When LiThAsO (P4/nmm) is calculated with r²SCAN shifted to the HSE06 gap, the refractive index at 589 nm (across c) is 3.59 and the refractive index at 589 nm (along c) is 3.20.

We ran r2SCAN on AgZn$_{6}$Ga$_{12}$ (R$\bar{3}$) and found that its interband ε2 (3 eV) is 12 and its interband ε2 (5 eV) is 2.8.

When SrCa2SiO (P4/mmm) is calculated with r2SCAN, the mean Bader charge (Sr) is 1.33 e, the mean Bader charge (Ca) is 1.37 e, the mean Bader charge (Si) is -2.52 e and the mean Bader charge (O) is -1.55 e.

When Cr$_{3}$B$_{7}$O$_{13}$I boracite is calculated with r²SCAN+U, the sizes of spin moments (with spin-orbit coupling, Cr) is 3.15 μB.

When HfCu$_{3}$Si$_{2}$ (C2/m) is calculated with r2SCAN, the mean Bader basin volume (Hf) is 14.2 Å³, the mean Bader basin volume (Cu) is 12.4 Å³ and the mean Bader basin volume (Si) is 15.7 Å³.

When CoNiCuGa (F$\bar{4}$3m) is calculated with r2SCAN, the bulk modulus is 167 GPa.

When (NH$_{4}$)$_{2}$V(NH$_{3}$)Cl$_{5}$ (Pnma) is calculated with HSE06, the sizes of the largest moments within atomic spheres (V) is 1.62 μB.

When Co$_{2}$RhGa$_{3}$ (P4/mmm) is calculated with r²SCAN+SOC, the orbital moments (spins along c, Co) is 0.026 μB and the orbital moments (spins along a, Co) is 0.028 μB.

When MgCr3O(PO4)3 (P21/m) is calculated with r²SCAN+U, the electron mass (along a) is 1.4 m_e and the electron mass (along b) is 13 m_e.

When CrNi$_{3}$Pd (P$\bar{1}$) is calculated with r2SCAN, the formation energy is 0.06 eV/atom.

We ran r2SCAN on La$_{2}$Ga$_{4}$O$_{9}$ (Pbam) and found that its elastic constant (C44) is 39.0 GPa, its elastic constant (C55) is 44.4 GPa and its elastic constant (C66) is 78.0 GPa.

When Sc$_{5}$CuAu$_{4}$ (P4/mmm) is calculated with r2SCAN, the bulk modulus is 112 GPa.

We ran r2SCAN on K$_{3}$Al$_{2}$H$_{9}$ (P6$_{3}$/mmc) and found that its energy above hull is 0.0 meV/atom, its cohesive energy is 2.50 eV/atom and its density is 1.52 g/cm³.

We ran r2SCAN on Mg2SnTa2O8 (C2/c) and found that its nearest neighbours (Ta–O) is 1.84 Å, its nearest neighbours (Mg–O) is 1.99 Å and its nearest neighbours (Sn–O) is 2.41 Å.

We ran r2SCAN on CsK$_{2}$B$_{4}$PO$_{10}$ (P$\bar{1}$) and found that its nearest neighbours (B–O) is 1.35 Å, its nearest neighbours (P–O) is 1.51 Å, its nearest neighbours (K–O) is 2.69 Å and its nearest neighbours (Cs–O) is 3.04 Å.

We ran r²SCAN+rVV10 on C40H24S2 (P-1) and found that its distance to the next valence band is 0.46 eV.

We ran r2SCAN on CaPd7Te2 (I4/mmm) and found that its colour CIELAB (L*) is 78, its colour CIELAB (a*) is -6, its colour CIELAB (b*) is 5 and its colour CIELAB (C*) is 7.

When CaPtZn2 (Cmcm) is calculated with r2SCAN, the width of hyperbolic range is 0.00 eV and the mean interband ε2 from 800 to 2500 nm is 40.

We ran r2SCAN on Nb$_{5}$Ir$_{4}$Pt (P4/mmm) and found that its interband ε2 (0.5 eV) is 62, its interband ε2 (0.75 eV) is 31, its interband ε2 (1 eV) is 21, its interband ε2 (1.25 eV) is 16, its interband ε2 (1.5 eV) is 17 and its interband ε2 (2 eV) is 27.

We ran r2SCAN on Hf$_{2}$Ir$_{6}$B (Fm$\bar{3}$m) and found that its calculated band gap with spin-orbit coupling is 0.00 eV.

When Zr$_{2}$NiIr (Amm2) is calculated with r2SCAN, the interband ε2 (0.5 eV) is 86, the interband ε2 (0.75 eV) is 52, the interband ε2 (1 eV) is 37, the interband ε2 (1.25 eV) is 28, the interband ε2 (1.5 eV) is 28 and the interband ε2 (2 eV) is 21.

We ran r2SCAN on ZrPdGa$_{5}$ (P4/mmm) and found that its field gradient Vzz (Zr) is -4.43 ×10²¹ V/m², its field gradient's asymmetry (Zr) is 0.00, its quadrupole coupling size (Zr) is 18.8 MHz, its highest NQR line (Zr) is 5.65 MHz, its field gradient Vzz (Pd) is -0.26 ×10²¹ V/m² and its field gradient's asymmetry (Pd) is 0.00.

We ran r2SCAN on Sr2Pt3ZnGe4 (P-4m2) and found that its width of hyperbolic range is 0.00 eV and its mean interband ε2 from 800 to 2500 nm is 29.

We ran r2SCAN on MnCrN$_{2}$ (I$\bar{4}$2d) and found that its states at the Fermi level is 0.14 per eV per atom.